Relaxed structures from a DFT study of B on Ga's site next to Cd on Ga's site in GaN (P63mc)

They can include metastable forms, forms that only their symmetry keeps from distorting, and reference structures, such as a clean host or a free molecule. Many lattices were held, and may come from another functional. Learned potentials proposed many of the starting structures, and made any amorphous part.

A supercell with the defect (1 B, 1 Cd, 76 Ga and 78 N atoms, net moment 1 μB), relaxed in HSE06:
156
Lattice="11.1438 -2.7574 5.1846 -1.592 -8.2721 10.3692 6.3679 -5.5148 -10.3692" pbc="T T T"
N 7.954 -6.434 -8.418
Ga 6.373 -7.363 -7.775
N 4.789 -4.585 -5.877
N 6.376 -7.359 -5.821
N 9.571 -7.345 -5.834
N 12.79 -7.347 -5.819
Ga 6.365 -9.194 -5.17
Ga 4.779 -6.421 -5.213
Ga 7.972 -6.419 -5.216
Ga 11.171 -6.434 -5.188
N 9.562 -9.184 -3.253
N 4.76 -6.416 -3.264
N 7.973 -6.422 -3.266
N 6.354 -9.198 -3.191
N 12.74 -9.192 -3.232
N 15.926 -9.198 -3.231
N 11.152 -6.434 -3.233
N 3.179 -3.667 -3.243
N 6.366 -3.681 -3.23
Ga 15.947 -7.342 -2.662
Ga 4.773 -10.174 -2.611
Ga 7.988 -10.128 -2.616
Ga 11.144 -10.107 -2.591
Ga 14.329 -10.111 -2.592
Ga 9.55 -7.351 -2.604
Ga 12.741 -7.355 -2.595
Ga 6.365 -7.311 -2.623
Ga 4.766 -4.586 -2.592
Ga 7.961 -4.595 -2.59
N 8.104 -10.212 -0.719
N 6.35 -7.153 -0.721
N 4.565 -10.55 -0.616
N 11.171 -10.113 -0.639
N 14.336 -10.115 -0.64
N 3.214 -7.404 -0.636
N 9.546 -7.353 -0.645
N 12.74 -7.354 -0.641
N 7.974 -4.561 -0.636
N 11.142 -4.591 -0.632
N 4.741 -4.545 -0.64
N 3.141 -1.789 -0.636
N 6.12 -12.747 -0.548
B 4.749 -12.024 0.011
Ga 7.896 -11.954 -0.001
Ga 11.115 -11.953 -0.011
Ga 14.325 -11.953 0
Cd 6.373 -9.174 -0.004
Ga 9.57 -9.203 -0.011
Ga 12.749 -9.194 0.001
Ga 4.768 -6.388 -0.004
Ga 7.96 -6.403 -0.009
Ga 11.141 -6.436 -0.006
Ga 14.335 -6.433 -0.017
Ga 6.363 -3.671 -0.005
Ga 3.156 -3.64 0.001
Ga 1.537 -0.866 0.004
N 4.767 -11.965 1.675
N 11.139 -11.953 1.948
N 7.953 -11.949 1.948
N 1.599 -6.44 1.949
N 9.562 -14.712 1.955
N 14.341 -11.966 1.972
N 3.177 -9.2 1.961
N 9.549 -9.195 1.95
N 12.743 -9.2 1.958
N 4.772 -6.426 1.953
N 7.955 -6.43 1.955
N 11.141 -6.438 1.95
N 3.176 -3.67 1.956
N 6.369 -3.675 1.953
N 9.557 -3.658 1.976
N 6.348 -9.198 2.145
Ga 6.335 -12.85 2.516
Ga 9.543 -12.871 2.582
Ga 12.729 -12.87 2.585
Ga 4.761 -10.161 2.558
Ga 7.962 -10.117 2.615
Ga 11.142 -10.112 2.587
Ga 14.342 -10.118 2.587
Ga 3.192 -7.355 2.595
Ga 9.544 -7.357 2.586
Ga 12.737 -7.356 2.584
Ga 6.358 -7.341 2.621
Ga 1.592 -4.601 2.596
Ga 4.774 -4.589 2.589
Ga 7.963 -4.59 2.592
Ga 11.142 -4.603 2.593
Ga 3.185 -1.83 2.585
Ga 6.381 -1.84 2.594
N 6.349 -12.854 4.49
N 9.55 -12.872 4.537
N 12.722 -12.875 4.54
N 1.581 -10.105 4.55
N 4.757 -10.138 4.529
N 11.15 -10.113 4.544
N 3.187 -7.354 4.55
N 9.55 -7.352 4.545
N 12.739 -7.366 4.542
N 4.786 -4.587 4.543
N 11.144 -4.609 4.544
N 14.538 -15.526 4.632
N 7.974 -10.117 4.567
N 6.371 -7.326 4.575
N 1.591 -4.6 4.557
N 7.991 -4.559 4.55
Ga 12.802 -14.7 5.192
Ga 4.773 -11.955 5.188
Ga 7.949 -11.957 5.169
Ga 14.301 -11.998 5.216
Ga 11.13 -11.95 5.181
Ga 3.184 -9.198 5.181
Ga 6.359 -9.193 5.151
Ga 9.557 -9.19 5.189
Ga 12.751 -9.209 5.179
Ga 1.584 -6.448 5.189
Ga 4.771 -6.425 5.198
Ga 7.971 -6.417 5.192
Ga 11.146 -6.445 5.183
Ga 3.192 -3.668 5.171
Ga 6.381 -3.671 5.186
Ga 9.596 -3.655 5.195
N 12.74 -14.703 7.136
N 7.956 -11.954 7.126
N 11.139 -11.952 7.133
N 3.18 -9.196 7.136
N 6.359 -9.192 7.12
N 9.554 -9.19 7.141
N 1.561 -6.461 7.142
N 7.958 -6.433 7.145
N 11.145 -6.441 7.137
N 4.76 -6.434 7.152
Ga 9.546 -12.867 7.778
Ga 12.722 -12.869 7.785
Ga 1.582 -10.1 7.776
Ga 4.775 -10.11 7.774
Ga 7.951 -10.112 7.756
Ga 11.146 -10.114 7.767
Ga 3.164 -7.36 7.783
Ga 6.36 -7.357 7.773
Ga 9.551 -7.352 7.777
Ga -0.05 -7.333 7.825
N 4.774 -10.104 9.733
N 7.957 -10.103 9.713
N 11.145 -10.115 9.715
N 3.14 -7.375 9.736
N 6.357 -7.356 9.737
N 9.552 -7.349 9.731
Ga 9.553 -9.197 10.334
Ga 7.965 -11.927 10.378
Ga 11.139 -11.94 10.383
Ga 3.176 -9.197 10.369
Ga 6.372 -9.195 10.376
N 11.133 -11.929 12.346
N 6.393 -9.201 12.345
N 9.548 -9.208 12.272
Ga 8.002 -10.095 13.002
